Task: estimate the PBEsol result for the band of the O-H stretch of weakly hydrogen-bonded OH bonded to Si (the higher in wavenumber of 2 such; one mode per cell) at the reacting site after the step Mg-O-H* + HfCl4 → Mg-O-HfCl3* + HCl (earlier: MgCp2 binds at O-H and loses Cp as CpH, then H2O replaces the grafted group's Cp with OH, releasing CpH) on hydroxylated α-cristobalite SiO2(101) (single silanols, 4.9 OH/nm²) (1.6 nm² cell) (remark: not checked against measurements; the product may have lower forms; rough, from few k-points).
Answer: IR band intensity per simulation cell (sum over both field directions parallel to the surface) 340 km/mol

Task: estimate the r2SCAN result for an In atom (bonded to 6 O at 2.13 to 2.35 Å) (the higher in coupling of 2 such) in amorphous In-Ga-Zn-O (In:Ga:Zn = 4:1:1) (defect-free, quenched sample 5) (remark: such values missed their lab check, which had only other elements; a learned potential made the glass).
Answer: ¹¹⁵In quadrupole coupling C_Q (eQV_zz/h) 243 MHz and asymmetry parameter of the nuclear quadrupole interaction 0.39

Task: estimate the r2SCAN result for an In atom (bonded to 5 O; to 6 O without the defect; 2.34 Å from the defect) at an O vacancy (charge +2; the missing O was bonded to 4 In; nearest metals In at 2.3 Å, In at 2.4 Å, In at 2.6 Å, In at 2.7 Å and Ga at 3.3 Å) in amorphous In-Ga-Zn-O (In:Ga:Zn = 3:2:1) (remark: such values missed their lab check, which had only other elements; a learned potential made the glass; the structure isn't a minimum in HSE06).
Answer: ¹¹⁵In quadrupole coupling C_Q (eQV_zz/h) 74 MHz and asymmetry parameter of the nuclear quadrupole interaction 0.78

Task: estimate the LDA on r2SCAN+rVV10 geometries result for a slab of Pca2_1 Hf0.5Zr0.5O2(111) in contact on both sides with the (111) surface of short-circuited platinum electrodes (6 cation planes thick, ordered alloy, fcc Pt strained to fit the film, abrupt single-domain model, polarization counted from cubic fluorite, with Si in place of all the outermost cations at its top interface, at the top electrode) (remark: the same calculation in r2SCAN+rVV10 missed its lab check; an electrode reconstructed; rough, as the potential in the film isn't linear; includes any change in the interface's bonding).
Answer: ΔΦ_B for electrons (P away from electrode − P toward electrode) 1.61 eV

Task: estimate the TASK on r2SCAN geometries result for AlN (hexagonal, P63mc) with 6.25% Se occupancy on the N site (3.0×10²¹ cm⁻³) (periodic array of neutral dopants, at the undoped r2SCAN lattice, no spin-orbit coupling) (remark: not checked against measurements; the structure may be peculiar to so small a cell; one dopant per cell can't show mixed charge states).
Answer: free-carrier-to-dopant ratio n_free/N_dop (carriers in host bands) 0.00

Task: estimate the r2SCAN + T-matrix and Boltzmann transport result for a tellurium substitutional (TeC) in cubic diamond (carbon) (charge +1, 1 unpaired electron, no free-carrier scattering, 1e20 defects/cm³) (remark: this method missed its lab check on dopants that give free carriers; leaves out scattering by the defect's spin or reorientation).
Answer: lattice thermal conductivity κ_L at 300 K in the mass-only approximation for defect scattering 520 W/(m K) and κ_L (300 K, defect IFC perturbation only) 493 W/(m K)

Task: estimate the LAK on r2SCAN geometries result for an O atom (bonded to 3 Zn; 3.35 Å from the defect) at interstitial H (charge -1; as H on metal; nearest metals Zn at 1.7 Å, Zn at 1.8 Å, Zn at 2.8 Å, Zn at 3.0 Å and In at 3.0 Å) in amorphous In-Ga-Zn oxide (In:Ga:Zn = 1:1:2) (remark: such values missed their lab check; a learned potential made the glass; usually not the lowest form at this charge).
Answer: ¹⁷O NMR quadrupolar coupling parameter C_Q 3.80 MHz

Task: estimate the r2SCAN on r2SCAN+rVV10 geometries result for intact adsorbed ClF3 on fluorinated monoclinic HfO2(001), with 7.6 bridging F per nm² (coverage 0.95 per nm²) (remark: one of several forms of this termination; the surface is metastable, as it has a lower form; at best metastable, as a reacted form is lower).
Answer: vacuum level (VL) shift due to the adsorbate, referenced to the adsorbate-free surface -0.53 eV

Q: What does r2SCAN give for an extra Rh atom in amorphous SiOₓ with x = 1.5 (charge 0, mean over cells) (remark: not checked against measurements; the glass is a bond-switching model)?
A: The barrier to diffuse 10 Å from its lowest-energy site is 2.22 eV.

Task: estimate the DD-r2SCAN result for the lithium-titanium pair (LiMg–TiMg) in magnesium oxide (Fm-3m, cubic) (in its lowest form at each charge) (remark: not checked against measurements).
Answer: relaxation volume in charge state 0 1.0 Å3

Q: What does ωB97M-V//ωB97X-D3(BJ) give for the gas-phase dissociation Co(CO)2(NO)(thf)⁺ → Co(CO)2(thf)⁺ + NO (thf: tetrahydrofuran) (remark: not checked against measurements; spin-contaminated)?
A: The dissociation energy at 0 K is 0.78 eV.

Task: estimate the r2SCAN+rVV10 on rev-vdW-DF2 geometries result for an ordered monolayer of the amine C8H19N (R-NH2 → RNH2*, R = octyl) on clean niobium (110) surface (4.34 molecules per nm², 1 per cell) (remark: this kind of calculation missed its lab check; such changes were mostly too negative).
Answer: ΔΦ -2.78 eV